Simulation summary

A F–H defect pair (F_O–H_i) in monoclinic HfO2 (P2_1/c, no. 14) (charge -2, on the O site with 4 Hf at 2.14 to 2.25 Å, atom: Hf with 1 H at 2.02 Å, 6 O at 2.06 to 2.33 Å and 1 F at 2.31 Å, 2.0 Å from the defect) was studied in r²SCAN, where its ground-state Bader charge of Hf equals 2.44 e and its Bader charge difference Δq of Hf (defective minus pristine crystal) equals -0.21 e.

(cyclopentadienyl)tris(dimethylamido)hafnium adsorbed on a full inhibitor layer of benzaldehyde (bound by benzaldehyde → C7H5O* + ½ H2; 2.5 per nm²) on clean Ru(0001) (1.57 nm² cell) was studied in transition-state theory on optB88-vdW//r2SCAN+rVV10 (remark: not checked against measurements; with estimated vibrations), where its kB T² d ln k_des/dT for molecular desorption at 250 °C equals 1.06 eV, its lg(k_des/s⁻¹), molecular desorption, T = 150 °C equals 6.4, its lg(k_des/s⁻¹), molecular desorption, T = 250 °C equals 8.9 and its lg(k_des/s⁻¹), molecular desorption, T = 350 °C equals 10.5.

low-density amorphous InGaZnO4 (5.53 g/cm³) with one O atom replaced by Cl (Fermi level at the conduction band minimum, against ½Cl2 and ½O2) was studied in r²SCAN (remark: a learned potential made the glass; not checked against measurements), where its σ of the defect formation energy E^f over all sampled sites for q = +1 equals 0.54 eV.

Within PBEsol, wurtzite AlN with Ca on 16.7% of the cation sites and Zr on 16.7% of the cation sites ((0001) film at -2% biaxial strain, one quasi-random Al32Ca8Zr8N48 cell) (remark: the same calculation in r2SCAN+rVV10 missed its lab check) is found to have an ε∞,⊥ of 5.61 and an electronic dielectric constant along [0001] of 5.79.

gaseous IO⁺ (triplet, cation of: iodine monoxide) was studied in ωB97X-D3(BJ), where its Hirshfeld charge q(O) equals 0.01 e, its Hirshfeld charge q(I) equals 0.99 e, its Hirshfeld spin population ρ_spin(O) equals 0.94 and its Hirshfeld spin population ρ_spin(I) equals 1.06.

TiBr2* + H* → TiBr* + HBr* on Al-terminated Al3Ti(110) was studied in harmonic transition-state theory on r2SCAN+rVV10//rev-vdW-DF2 (remark: the same calculation in rev-vdW-DF2 missed its lab check on barriers), where its log10(kf/s⁻¹) at 200 °C, per site at unit coverages equals -9.6, its log10(kf/s⁻¹) at 300 °C, per site at unit coverages equals -5.5 and its log10(kf/s⁻¹) at 400 °C, per site at unit coverages equals -2.7.

The As interstitial (As_i) in ferroelectric LiO3Ta (R3c, no. 161) (with the pure elements as reservoirs) was studied in rev-vdW-DF2 with HSE06 band edges (remark: a lower state may be missing; the guest may have taken a host atom's site; not checked against measurements), where its formation energy with the Fermi level at midgap equals 1.15 eV and its favoured charge state with the Fermi energy at the middle of the band gap equals 3 e.

Within CCSD(T) with measured sublimation enthalpies, the reaction MoBr4(g) + CH3OH(g) → Mo(s) + CO(g) + 4 HBr(g) is found to have a ΔH_298K for the reaction of 0.78 eV.

CH3N(CH3)CH2CN(CH3)CH3(ads) → CH3N(CH2)CH2CN(CH3)CH3(ads) + H(ads) on the Ni(111) surface was studied in harmonic transition-state theory on r2SCAN+rVV10//rev-vdW-DF2 (remark: the same calculation in rev-vdW-DF2 missed its lab check on barriers), where its log10 of the forward rate coefficient in s⁻¹ at 200 °C equals 5.7, its log10 of the forward rate coefficient in s⁻¹ at 300 °C equals 7.0, its log10 of the forward rate coefficient in s⁻¹ at 400 °C equals 7.9 and its log10 kb (s⁻¹ per site, unit coverages) at 300 °C equals 5.7.

the reaction [Cu(C2H3O2)(H2O)] + C2H3O2⁻ ⇌ [Cu(C2H3O2)2]⁻ + H2O in aqueous solution (ligand, in any protonation state: acetate) was studied in ωB97M-V/SMD//B3LYP-D4 with 12 explicit outer waters plus a DLPNO-CCSD(T) correction found without them (remark: the same calculation in ωB97M-V/SMD missed its lab check; the method's mean absolute error on like measurements is 2.3 log units), where its binding constant expressed as log10 K at 25 °C equals 1.3.

interstitial Ir in amorphous Si3N4 (charge +3, mean over cells' lowest sites) was studied in r²SCAN (remark: a learned potential made the glass; charge or spin leaves the guest in some cells; an electronic state is unsure; the guest binds to a flaw of the glass in some cells), where its atoms-in-molecules (AIM) charge on Ir equals 0.87 e and its total magnetic moment equals 0 μB.

Within r²SCAN, a Ga atom (bonded to 4 O; 3.37 Å from the defect) at interstitial H (charge -1; as a hydroxyl; nearest metals Ga at 2.3 Å, Zn at 2.4 Å, Zn at 2.5 Å, Zn at 2.6 Å and Zn at 2.6 Å) in amorphous In-Ga-Zn oxide (In:Ga:Zn = 1:3:6) (remark: not checked against measurements; a learned potential made the glass; metals trap two of the electrons, and in HSE06 such forms are almost never as stable as charge +1; includes a lasting rearrangement of the glass; without the cell's charged background, about 0.2 eV higher per unit of positive charge; with the core hole its sign may differ) is found to have an initial-state Ga 1s core-level binding energy shift relative to the Ga average in the defect-free film of -0.02 eV and an initial-state ΔBE(Ga 1s) vs. the same atom without the defect of -0.34 eV.

gaseous AlH(OMe)2 (name: hydridodimethoxoaluminium) was studied in CCSD(T)//ωB97X-D3(BJ) (remark: not checked against measurements), where its IE_v equals 10.59 eV and its adiabatic ionization energy equals 9.90 eV.

*MoNCl2 + *H → *MoNCl + *HCl over Mo/N-terminated β-phase Mo2N(001) was studied in RPBE//rev-vdW-DF2 (remark: this method puts whole depositions too far uphill), where its ΔE_rxn (species adsorbed separately) equals 1.65 eV.

Within DD-RSH-CAM, S on O's site in ZrO2 (P42/nmc) (remark: a further charge may be stable) is found to have a highest stable charge state of 6 e and a lowest stable net charge of 0.00 e.

Within LAK on r2SCAN geometries, an O atom (bonded to 2 In and 2 Zn; 3.78 Å from the defect) at an O vacancy holding two H (charge +2; as one H on metal and a hydroxyl; the missing O was bonded to 1 In and 3 Zn; nearest metals Zn at 2.0 Å, Zn at 2.0 Å, In at 2.1 Å, Zn at 2.4 Å and Zn at 3.6 Å) in a-In–Ga–Zn–O with cation ratio In:Ga:Zn = 1:1:2 (remark: such values missed their lab check; a learned potential made the glass) is found to have a ¹⁷O quadrupolar coupling constant C_Q of 1.75 MHz.

Within transition-state theory on r2SCAN+rVV10, the reaction O-WF5* + H2O2 → O-WF4(OOH)* + HF (co-reactant's ligand exchange; following O-H* + WF6 → O-WF5* + HF; the grafted W is bonded to one O of the surface) on α-cristobalite SiO2(101) with 4.9 Q3 silanols (single Si-OH) per nm² (1.63 nm² cell) (remark: this method missed its lab check on barriers; a lower path may exist; the products lie above the transition state) is found to have a common logarithm of the barrier-crossing frequency per free site, in s⁻¹, from the gas at 1 Torr and 100 °C of -1.1, a common logarithm of the barrier-crossing frequency per free site, in s⁻¹, from the gas at 1 Torr and 200 °C of -1.0, a common logarithm of the barrier-crossing frequency per free site, in s⁻¹, from the gas at 1 Torr and 300 °C of -1.0, a common logarithm of the barrier-crossing frequency per free site, in s⁻¹, from the gas at 1 Torr and 400 °C of -0.9, a log10[k(100 °C)/s⁻¹], starting from the adsorbed state of 1.1 and a log10[k(200 °C)/s⁻¹], starting from the adsorbed state of 3.1.

the reaction BHOH* → BH* + OH* on W(110) was studied in rev-vdW-DF2 (remark: this method missed its lab check), where its transition-state energy relative to the adsorbed reactant equals 0.96 eV.

Within PBEsol, the band of the antisymmetric Si-H stretch of SiH2 bonded to two Si (one mode per cell) at the reacting site after the step Si2H6(g) → Si2H5* + H* (at the two atoms of one dimer (bare Si and bare Si)) on H/Si(001)-(2×1) (fully covered apart from the reacting sites) (2.4 nm² cell) (remark: not checked against measurements; the product may have lower forms; rough, from few k-points) is found to have a per-cell infrared absorption intensity summed over x and y in the surface plane of 40 km/mol.

a free pair of neutral argon and strontium atoms (lowest electronic state found, the interaction energy over the bare nuclei's repulsion) was studied in scalar-relativistic r2SCAN (remark: not checked against measurements), where its interatomic screening function at 1.2 Å separation equals 0.00838, its interatomic screening function at 1.3 Å separation equals 0.00650, its interatomic screening function at 1.4 Å separation equals 0.00500, its interatomic screening function at 1.5 Å separation equals 0.00385, its interatomic screening function at 1.6 Å separation equals 0.00295 and its interatomic screening function at 1.8 Å separation equals 0.00170.

Within RPBE on rescaled r2SCAN geometries, a freestanding (110) thin film (t = 1.13 nm) of MoSi2 (I4/mmm, no. 139) (5 atomic layers, with 5.6 H atoms/nm² adsorbed in an ordered layer on the top face, 300 K, current along [1-10]) (remark: not checked against measurements) is found to have a G_ball/W of 4.43 G₀/nm, a Sharvin conductance per unit area of 0.300 ×10¹⁵ S/m², a ballistic conductance per unit area relative to bulk of 2.59, a (σ/τ)/(σ/τ)_bulk at equal constant τ of 2.02 and a ballistic conductance relative to the clean film along the same crystal direction of 0.782.

Mg2Ir5BeB2 (P4/mbm) (r2SCAN structure) was studied in LAK, where its ρ₀λ product along a (constant mean free path approximation) equals 20.4 ×10⁻¹⁶ Ω m², its ρλ along the c axis at constant λ equals 6.70 ×10⁻¹⁶ Ω m² and its resistivity times electron mean free path (same λ for all states, from the directional mean of the conductivity) equals 12.1 ×10⁻¹⁶ Ω m².

Within ωB97X-D3(BJ), gaseous Cu(vtms)⁻ (singlet, in loosely held pieces, anion of: (vinyltrimethylsilane)copper) is found to have a ZPE of 4.195 eV.

The etch step (*N)2SiF2 + HF(g) → (*N)SiF3 + *NH (HF breaking the Si-N back bond; once the site has reacted with 1 HF; the site also has a dative bond to *NH) on amorphous Si3N4 slab bearing 4.3 NH2 and 4.3 NH per square nanometer of surface (at the Si that starts bonded to F at 1.64, F at 1.68, N at 1.86, N at 1.96 and N at 1.97 Å, whose 1.86 Å bond breaks, 1.16 nm² cell) was studied in r2SCAN+rVV10 (remark: its edge-sharing tetrahedra may be unusually reactive; one patch of a glass that a learned potential made; one site of one small amorphous model; the surface is metastable, as it has a lower form), where its ZPE correction to ΔE_rxn (product relative to separated reactants) equals 0.21 eV.

ZnO:Hf (P6₃mc) with [Hf] = 5.9×10²⁰ cm⁻³ (1.39% of Zn sites) (periodic array of neutral dopants, at the undoped r2SCAN lattice, no spin-orbit coupling) was studied in TASK on r2SCAN geometries (remark: not checked against measurements), where its rigid-band EF − E_CBM of the pure host at equal electron concentration equals 1.139 eV and its N(EF) of the undoped host with rigid bands filled to the same electron concentration equals 2e+21 per eV per cm³.

Within PBEsol, non-polar orthorhombic (Pbcn) Hf0.5Zr0.5O2 with Ce on 3.12% of the cation sites (stress-free, one quasi-random Zr16Hf15CeO64 cell) (remark: not checked against measurements) is found to have a relative energy with respect to the ferroelectric Pca2_1 phase of 84.9 meV per formula unit.

Within r2SCAN+rVV10//rev-vdW-DF2, CoCp adsorbed on Si-terminated CoSi2(111) precovered with 2.0 Co(Cp) per nm² (1.49 nm² cell) (remark: the same calculation in rev-vdW-DF2 missed its lab check on clean surfaces; the clean surface's cell may differ in width) is found to have an E_ads − E_ads(clean surface), positive if weaker of 0.63 eV.

the reaction Ta(C2H4)Br4* → TaBr4* + C2H4* on Al-terminated Al3Ta(110) was studied in optB88-vdW//rev-vdW-DF2 (remark: this method puts whole depositions too far uphill), where its ΔE_rxn (species adsorbed separately) equals -0.63 eV.

Within ωB97M-V//r2SCAN+rVV10, the reaction In* + 3 Hdmae(g) → In vacancy holding 3 H + In(dmae)3(g) (dmae = 2-dimethylaminoethoxide) at a top In atom (originally bonded to 5 O) on clean In2O3(111), bixbyite (D5_3) structure (1.78 nm² cell) (remark: r2SCAN+rVV10 missed its lab check on which materials etch; the last uptake includes an O atom's return to its site) is found to have a net reaction energy per atom removed of -0.33 eV.

Within r2SCAN+rVV10, a free-standing (001) film of 6 cation layers cut from θ (C2/m) Al2O3 (indexed on a 11.8 × 2.9 × 5.6 Å cell, 2×1 cell, with 2 H2O taken up on each face per 34 Å² cell) (remark: not checked against measurements) is found to have a percent change in the distance between cation planes 1 and 2 with respect to the bulk (counting inward from each surface and averaging the two) of 0.0 %, a percent change in the distance between cation planes 2 and 3 with respect to the bulk (counting inward from each surface and averaging the two) of 0.1 % and a percent change in the distance between cation planes 3 and 4 with respect to the bulk (counting inward from each surface and averaging the two) of 0.1 %.

gaseous AsH(iPr) (name: hydrido(isopropyl)arsenic) was studied in binary-encounter-Bethe (BEB) theory on Hartree-Fock orbitals with an ωB97M-V threshold (remark: not checked against measurements), where its total ionization cross section at an incident electron energy of 70 eV equals 12.5 Å², its total ionization cross section at an incident electron energy of 100 eV equals 11.9 Å², its total ionization cross section at an incident electron energy of 200 eV equals 9.12 Å², its total ionization cross section at an incident electron energy of 500 eV equals 5.20 Å² and its total ionization cross section at an incident electron energy of 1000 eV equals 3.12 Å².

Within ωB97M-V/SMD//B3LYP-D4, Ge(OH)3-F (solvent: water) (before any attack on the bond shown by the dash) is found to have a Wiberg bond index of the Ge–F bond to the leaving group of 0.61, an IAO net charge q(Ge) of the central atom of 1.87 e, an IAO-derived partial atomic charge on the F being displaced of -0.58 e, an ε_HOMO of -11.936 eV and a LUMO eigenvalue (state may have diffuse character) of 0.411 eV.